YPd5Al [#123], silver substituting for palladium (12-fold site), 1 of 20 replaced; HSE12s; density of states within about 0.4 eV of the Fermi level: 0.212 states/eV per atom
TiTaSn4 [#140], neutral antisite tin on the titanium sublattice, cell size N_atoms = 24; GGA-PBEsol; density of states within about 0.4 eV of the Fermi level: 0.643 states/eV per atom
Ta4AlS8 [#216], bromine substituting for sulfur (3-fold site), x_Br = 12.5%; r2SCAN+SOC; density of states within about 0.4 eV of the Fermi level: 0.165 states/eV per atom
Ta8CuN9 [#160], dopants on mutually distant sites; HSE06; density of states within about 0.4 eV of the Fermi level: 0.200 states/eV per atom
BaPd4SnP2 [#123], neutral antisite phosphorus on the tin sublattice, cell size N_atoms = 32; r²SCAN; density of states within about 0.4 eV of the Fermi level: 0.548 states/eV per atom
ZrNbAlC [#187]; mBEEF; density of states within about 0.4 eV of the Fermi level: 0.353 states/eV per atom
TiMo2Si2C5 [#160], neutral molybdenum vacancy (site 2 of 2), cell size N_atoms = 40; r²SCAN; density of states within about 0.4 eV of the Fermi level: 0.312 states/eV per atom
LaYZnAl [#216]; r²SCAN; density of states within about 0.4 eV of the Fermi level: 0.684 states/eV per atom